Compound & Case & Method & Remark & log10 of the site-normalized net reaction rate in s⁻¹ at 250 °C, with competing channels neglected & log10 of the site-normalized net reaction rate in s⁻¹ at 400 °C, with competing channels neglected & log10 of the site-normalized net reaction rate in s⁻¹ at 550 °C, with competing channels neglected \\
\hline
amorphous InGaZnO4 with 6.9 OH/nm² & reaction O-[C3H9Si]* + MoO2Cl2 → O-MoO2Cl* + [C3H9Si]Cl at a full inhibitor layer of (dimethylamino)trimethylsilane (bound by SiMe3(NMe2) + H* → SiC3H9* + C2H7N; 3.4 per nm²), 1.16 nm² cell, gas at 10 Pa & transition-state theory on optB88-vdW//r2SCAN+rVV10 & not checked against measurements; one patch of a glass that a learned potential made; the slab has a lower form; with estimated vibrations & -19.3 & -15.5 & -13.1 \\